Sb-for-Ru substitution in amorphous Ru50Ta50 (mean over sites) was studied in PBEsol on r²SCAN geometries (remark: not checked against measurements; a learned potential made the glass; only 1 site gave a value; sites were chosen for an easy hop of the host's atom), where its binding energy to a neighbouring Ru vacancy (positive if they attract) equals 0.49 eV and its barrier to hop into a neighbouring Ru vacancy equals 0.79 eV. Within PBEsol on r²SCAN geometries, Au-for-Ru substitution in amorphous Ru80P20 (mean over sites) (remark: not checked against measurements; a learned potential made the glass; sites were chosen for an easy hop of the host's atom) is found to have a binding energy to a neighbouring Ru vacancy (positive if they attract) of 0.44 eV and a barrier to hop into a neighbouring Ru vacancy of 0.62 eV. P-for-Ru substitution in amorphous Ru50Zr50 (mean over sites) was studied in RPBE on r²SCAN geometries (remark: not checked against measurements; a learned potential made the glass; sites were chosen for an easy hop of the host's atom), where its binding energy to a neighbouring Ru vacancy (positive if they attract) equals 0.27 eV and its barrier to hop into a neighbouring Ru vacancy equals 0.81 eV.